- low-density non-crystalline InGaZnO4 (mass density 5.24 g/cm³), Ga atom (bonded to 4 O at 1.85 to 1.88 Å), quenched structure 1, no defects: r2SCAN with semicore states (remark: such values missed their lab check; a learned potential made the glass) quadrupole coupling C_Q of ⁷¹Ga 5.1 MHz